In the lab, unstrained KTaO3 (perovskite, Pm-3m) shows an electron mass of 0.8 m_e (density-of-states, Seebeck coefficient). We ran PBEsol on cubic KTaO3 (+2% biaxial strain parallel to (110)) and found that its conduction-band effective mass is 0.41 m0.

We ran HSE06 on CdAuF5 (space group P-1) and found that its conduction-band effective mass is 1.74 m0.

We ran r²SCAN+D3(BJ) on VPO5 (space group P4/nmm, #129) and found that its conduction-band effective mass is 2.12 m0.

We ran r²SCAN on 3R-CuGaO2 (uniaxial ε_[11-20] = +1.5%, ε⊥ = 0) and found that its conduction-band effective mass is 0.48 m0.

When BaLaNSe (space group Pca2_1, #29) is calculated with AM05, the conduction-band effective mass is 0.41 m0.

When BaAu2SiSe4 (space group I222, #23) is calculated with PBEsol, the conduction-band effective mass is 0.25 m0.

When gallium aluminum nitride (Ga7AlN8) (space group Cm, #8) (at p = 8 GPa) is calculated with r²SCAN, the conduction-band effective mass is 0.22 m0.

We ran PBEsol on cesium indium chloride (Cs2InCl5) (space group P4/mmm, #123) and found that its conduction-band effective mass is 0.62 m0.